Calculated properties

anatase TiO2 with 1 La for Ti and 1 Cl for O in 8 formula units, lowest arrangement found, stress-free, space group Cm, the ideal anatase cell's axes a ≤ b
functional: LDA
remark: the same calculation in r2SCAN+rVV10 missed its lab check; the anatase cell is partly reconstructed; its symmetry isn't settled
soft-mode frequency along the a axis: 15 cm^-1
soft-mode frequency ωs in the b direction: 243 cm^-1
soft-mode wavenumber along c: 396 cm^-1
fraction of the a-axis ionic permittivity due to the soft mode: 0.16
Δε_soft/ε_ion along b: 0.14
soft-mode dielectric strength normalised to the sum over all polar phonons (E ∥ c): 0.15